Calculated properties

MS2 predicts that HfZrN2 (P-6m2) (P-6m2 site ordering, fraction of unlike pairs = 50%) has a computed band gap of 0.00 eV.

GW (G0W0@PBE) gives Cs5Cl4I (P4/mmm) a computed band gap of 6.32 eV.